When a complex of Zr substituting for Si and a Cu interstitial in quartz (silicon dioxide) (P3221) (charge 0, spin 1/2, about C1 symmetry, nucleus: Zr with 4 O at 1.93 to 2.00 Å and 1 Cu at 2.61 Å, part of the defect, 2.61 Å from the atom with the most spin) is calculated with DFT-HSE06 (remark: not checked against measurements; this charge is never the stable one), the quadrupole interaction constant eQV_zz/h for zirconium-91 is 31.3 MHz and the ηQ is 0.72. We ran DD-PBE0 on HSE06 geometries on a complex of La substituting for Hf and Y substituting for Hf in ordered Hf0.5Zr0.5O2 (Pc) (polar orthorhombic phase, Hf and Zr in alternate (001) planes, charge -1, spin 1/2, about C1 symmetry, nucleus: Zr with 7 O at 2.03 to 2.28 Å, 2.07 Å from the atom with the most spin) (remark: this charge is never the stable one) and found that its quadrupole interaction constant eQV_zz/h for zirconium-91 is -16.5 MHz and its site spin magnetisation (Voronoi-cell integration) is -0.014 electrons. We ran DFT-HSE06 on La substituting for Zr in zircon (ZrSiO4) (charge 0, spin 1/2, about C1 symmetry, nucleus: Zr with 8 O at 2.05 to 2.31 Å, 2.11 Å from the atom with the most spin) (remark: the defect's images may have set the spin's place) and found that its quadrupole interaction constant eQV_zz/h for zirconium-91 is -25.5 MHz, its ηQ is 0.71, its site spin magnetisation (Voronoi-cell integration) is -0.014 electrons, its s-orbital spin population in the atom's PAW sphere is -0.002 electrons, its spin-up minus spin-down p occupation in the atom's PAW sphere is -0.001 electrons and its atomic d spin population ρd (PAW sphere) is -0.010 electrons. We ran DD-PBE0 on HSE06 geometries on a complex of Cl substituting for O and interstitial O in monoclinic zirconium oxide (P21/c) (charge -2, spin 1/2, on the O site with 3 Zr at a mean 2.09 Å, about C1 symmetry, nucleus: Zr with 7 O at 2.06 to 2.28 Å, 3.15 Å from the atom with the most spin) (remark: not checked against measurements) and found that its quadrupole interaction constant eQV_zz/h for zirconium-91 is -11.5 MHz. We ran DD-PBE0 on HSE06 geometries on Zr on Al's site next to a vacancy of N in wurtzite AlN (P63mc) (charge -1, spin 1/2, about Cs symmetry, nucleus: Zr with 4 N at 2.12 to 2.86 Å, part of the defect and with the most spin) (remark: not checked against measurements) and found that its quadrupole interaction constant eQV_zz/h for zirconium-91 is -11.4 MHz. We ran PBEsol on HSE06 geometries on a complex of F substituting for O and Zr substituting for Hf in monoclinic hafnium dioxide (P21/c) (charge 0, spin 1/2, on the O site with 3 Hf at a mean 2.08 Å, about C1 symmetry, nucleus: Zr with 6 O at 2.13 to 2.27 Å and 1 F at 2.22 Å, part of the defect and with the most spin) (remark: not checked against measurements; the sign means little, as η is near 1) and found that its quadrupole interaction constant eQV_zz/h for zirconium-91 is -35.1 MHz.